lanthanum yttrium oxide (R-3c) / DFT-LDA (remark: doubtful) / reciprocal of the direction-averaged inverse hole effective mass 0.932 m_0
AgCuBr₂ (P3m1) / r2SCAN meta-GGA / reciprocal of the direction-averaged inverse hole effective mass 0.764 m_0